Calculated properties

When wurtz-stannite Cu2MgSiS4 is calculated with a calculation of effective masses (r²SCAN on HSE06+D3's structure, without spin-orbit coupling), the splitting between the top two valence bands at the VBM is 0.14 eV.
When Pb2BrCl3 in C2/m is calculated with HSE06, the computed energy band gap is 3.92 eV.
When CoPdSi (cobalt palladium silicide) in P4/nmm is calculated with r2SCAN, the enthalpy of formation is -0.45 eV atom⁻¹.
When the (211) surface of Nb7Ga24Sb in P4/mmm is calculated with r2SCAN (remark: perhaps lowered by a distortion), the surface formation energy is 0.95 J m⁻².
When Y3Ni2Ge3 (yttrium nickel germanide) in Cmcm is calculated with r2SCAN, the minimum plasma energy ħω_p over all directions is 2.11 eV, the largest principal plasma frequency is 3.24 eV, the plasma frequency along the a axis is 3.24 eV, the plasma frequency along the b axis is 2.56 eV, the plasma frequency along the c axis is 2.11 eV and the rms group velocity of electrons at the Fermi energy is 4.16 10⁵ m/s.
When KV3O7 (potassium vanadium oxide) in Pmmn is calculated with r²SCAN+U, the theoretical density is 3.14 g/cm^3 and the ΔE vs. competing phases is 30 meV per atom.
Measurements on Zr2TlC (P63/mmc) find a density of 9.17 g/cm³ (M2AX (211 MAX phase), theoretical density from lattice parameters). We ran r2SCAN on Zr2TlC MAX phase and found that its theoretical density is 8.92 g/cm^3, its ΔE vs. competing phases is -64 meV per atom, its cohesive energy of the solid is 6.02 eV atom⁻¹ and its total DOS at the Fermi energy is 0.28 per eV per atom.
When a (0001)-oriented surface of Ca2Rh3Si (calcium rhodium silicide) in R-3m is calculated with r2SCAN, the N2 adsorption energy ΔE_ads in the molecular state from r2SCAN is -1.15 eV.